First-principles data

With LAK, we obtain for TaRh2Al (P4/mmm) a density of states within about 0.2 eV of the Fermi level of 0.456 states/eV per atom and a mean Fermi velocity of 6.420 10⁵ m/s.
With r²SCAN, we obtain for Zr4PdPt3Ge4 (Pm) a formation energy of -1.05 eV/atom.
With HSE, we obtain for Ba2HfTaO6 (P4/mmm) a density of states within about 0.2 eV of the Fermi level of 0.195 states/eV per atom.
With HSE, we obtain for HfTa2TiO8 (P2/m) (at 7.5 GPa) (remark: doubtful: the run may have ended in a false, metastable or unconverged electronic or spin state) a magnetic moment of 0.16 μB/atom.
With PET-OMat-S (machine-learned potential), we obtain for TiTa2Se4 (C2/m) a shear modulus (Hill average) of 54.49 GPa, a Young's modulus (Hill average) of 135.9 GPa, a Poisson's ratio (Hill average) of 0.247, a longitudinal speed of sound in a polycrystal of 4.317 km/s, a transverse speed of sound in a polycrystal of 2.502 km/s and an elastic Debye temperature of 305.7 K.
With r²SCAN, we obtain for Rh3Ir (P63/mmc) a density of states within about 0.2 eV of the Fermi level of 1.447 states/eV per atom.
With PBEsol+DMFT, we obtain for CaCoGe (P4/nmm) (at 6 GPa) a largest lasting moment of a d shell in the paramagnet of 0.186 μB, a largest instantaneous moment of a d shell of 1.387 μB and a mass enhancement of the quasiparticles of 1.241.
With GW (G0W0 from r2SCAN), we obtain for CdSiP2 chalcopyrite (-2.4% uniaxial strain along [110]) a theoretical smallest direct gap of 2.117 eV. Measurements on unstrained CdSiP2 (chalcopyrite, I-42d) find a smallest direct gap of 2.75 eV (300 K, electroreflectance).
Calculations on Sr4Zn (I4/mmm) (+2.4% biaxial strain in the (100) plane) with r²SCAN yield a volume of 46.6 Å³/atom.
Calculations on Ca2Hf2Ni11Pd (I4/mmm) with LDA yield a density of states within about 0.4 eV of the Fermi level of 1.141 states/eV per atom, a spin polarisation near the Fermi level of -17.03 % and a largest spin moment on one atom of 0.204 μB.
With r²SCAN, we obtain for In5Sb3S3 (Pmm2) a density of 4.698 g/cm³, a mean distance to the nearest neighbour of 2.581 Å, a lattice constant a of 4.395 Å, a lattice constant b of 13.12 Å, a lattice constant c of 6.350 Å and a mean distance from the Sb site to its 4 nearest neighbours of 2.804 Å.
Calculations on Pb2Cd3SnS6 (P3m1) (on the lattice of Pb2Cd3SnSe6) with MS-PBEl (remark: doubtful: a control may not isolate what it is meant to, or may not be quite as described) yield an onset of strong absorption (10 per μm) of 1.862 eV, a reflectance at 589 nm of 36.46 %, a refractive index at 589 nm of 3.882, an extinction coefficient at 589 nm of 0.777, a refractive index at 193 nm of 1.300 and an extinction coefficient at 193 nm of 1.579.